rev-vdW-DF2 gives Ga2InN3(010) in Imm2 (5.0 Å film) (remark: doubtful: it includes the strain energy of another functional's geometry) an E_surf of 1.9 J m-2.
revPBE predicts that CoIrSi2(100) in P21 (9.1 Å film) (remark: doubtful: it includes the strain energy of another functional's geometry) has an E_surf of 2.0 J m-2.
PBE+D3(BJ) gives zinc blende CuCl(110) (17.3 Å film) (remark: doubtful: it includes the strain energy of another functional's geometry) an E_surf of 0.1 J m-2.
PET-OMAD-S (machine-learned potential) gives MoW2(001) in Fmmm (20.2 Å film) an E_surf of 3.5 J m-2.
MACE-MPA-0 (machine-learned potential) predicts that ordered Ga0.5Al0.5N(100) in Pmn21 (4.7 Å film) has an E_surf of 1.9 J m-2.
PBE gives ordered Cd0.4Hg0.6Se0.4Te0.6(010) in Cm (9.2 Å film) an E_surf of 0.1 J m-2.
PBEsol gives Ga3AsSb2(11-20) in P3m1 (8.6 Å film) (remark: doubtful: it includes the strain energy of another functional's geometry) an E_surf of 0.6 J m-2.
PBEsol gives the (110) surface of LaO in Fm-3m (5.4 Å film) an E_surf of 1.5 J m-2.
MACE-MPA-0 (machine-learned potential) predicts that Au4MnSc(010) in C2/m (7.2 Å film) has an E_surf of 1.2 J m-2.
SCAN gives CsCl-type RhSc(110) (11.3 Å film) (remark: doubtful: it includes the strain energy of another functional's geometry) an E_surf of 1.8 J m-2.
PBE predicts that PdSeS(001) in P21/c (8.4 Å film) (remark: doubtful: it includes the strain energy of another functional's geometry) has an E_surf of 0.5 J m-2.
optB88-vdW gives ordered Mg0.5Cd0.5Te(110) in I-42d (9.1 Å film) (remark: doubtful: it includes the strain energy of another functional's geometry) an E_surf of 0.4 J m-2.
PBEsol predicts that the (11-20) surface of Ag2PdSn in P3m1 (7.7 Å film) has an E_surf of 0.8 J m-2.
PBE gives Zr2HfN3(110) in I4/mmm (6.9 Å film) an E_surf of 1.4 J m-2.
LDA predicts that Mg2SrN2(11-20) in P-3m1 (5.5 Å film) (remark: doubtful: it includes the strain energy of another functional's geometry) has an E_surf of 1.6 J m-2.
BLYP gives ordered In0.5Ga0.5Te(11-20) in R-3m (6.4 Å film) (remark: doubtful: it includes the strain energy of another functional's geometry) an E_surf of 0.0 J m-2.
PBEsol gives the (111) surface of Ag in Fm-3m (9.4 Å film) an E_surf of 1.0 J m-2. Experiment gives Ag (Fm-3m) a mean surface energy of 1.13 J/m² (solid-vapor interface).
r2SCAN gives Al4TaTi(100) in P2/m (18.1 Å film) (remark: doubtful: it includes the strain energy of another functional's geometry) an E_surf of 1.9 J m-2.
PET-OMAD-S (machine-learned potential) predicts that zinc blende InN(110) (8.8 Å film) has an E_surf of 1.5 J m-2.
PBEsol predicts that MoHfAs2(010) in Imm2 (7.1 Å film) has an E_surf of 1.9 J m-2.
MACE-MPA-0 (machine-learned potential) gives the (101) surface of Ni2TlSe2 in I4/mmm (11.0 Å film) an E_surf of 0.2 J m-2.
PBE gives ordered Sc0.4In0.4Al0.2N(010) in Imm2 (4.6 Å film) an E_surf of 0.8 J m-2.
revPBE gives the (11-20) surface of CdHgSSe in P3m1 (4.2 Å film) (remark: doubtful: it includes the strain energy of another functional's geometry) an E_surf of 0.1 J m-2.
PET-MAD-S 1.6 (machine-learned potential) predicts that the (11-20) surface of CdSnPBi in R3m (8.9 Å film) has an E_surf of 0.5 J m-2.